{"formula": "Lu2TaNbO8", "sg": "P2", "xc": "MACE-MPA-0+D3(BJ) (machine-learned potential)", "ΔE_f [eV/atom]": -3.44}
{"formula": "HgZn5S3Se3", "sg": "P3m1", "xc": "DFT (r2SCAN)", "ΔE_f [eV/atom]": -0.77}